Calculated properties

- LiYTeS (R3m): AFQMC on cohesion (against r2SCAN+rVV10) AFQMC correction to the cohesive energy -0.01 eV atom⁻¹
- Ni3AlSn (P2/m): r2SCAN meta-GGA magnetic moment 0.0 μ_B/atom
- ZrTiO3 (R-3m): r2SCAN+U (remark: the magnetic order is undecided) magnetic moment 0.0 μ_B/atom
- fcc elemental rhodium: r2SCAN meta-GGA magnetic moment 0.0 μ_B/atom
- Al3NbO6 (P2_1/m): r2SCAN meta-GGA crystallographic density D_x 4.37 g/cc, ΔE vs. competing phases 58 meV per atom, atomization energy per atom 6.50 eV atom⁻¹
- YRhTiO5 (C2/c): r2SCAN meta-GGA crystallographic density D_x 5.35 g/cc, ΔE vs. competing phases 143 meV per atom, atomization energy per atom 6.21 eV atom⁻¹
- YMgPTe(100) (Pnma): r2SCAN+rVV10 E_surf 0.8 J m⁻²
- Cr2ZrO4 (I4_1/a): r2SCAN+U E_f -2.7 eV atom⁻¹
- dilithium oxide(10-10) (P6_3/mmc): r2SCAN meta-GGA ionization energy 3.7 eV
- Sn2VO6 (P4_2/mnm): r2SCAN+U+rVV10 largest atomic magnetic moment 0.82 Bohr magnetons, saturation magnetization 0.00 T, E(lowest non-FM order) − E(FM) -5 meV per magnetic atom
- TiCrB4 (Pbam): r2SCAN meta-GGA largest atomic magnetic moment 1.21 Bohr magnetons, saturation magnetization 0.00 T, absolute value of the spin polarization at E_F 0.00 %, E(lowest non-FM order) − E(FM) -25 meV per magnetic atom
- Lu2MnO3(CN2) (P-6m2): r2SCAN+rVV10, by a search for non-collinear orders total magnetic moment allowing for noncollinear order 0.00 μB per formula unit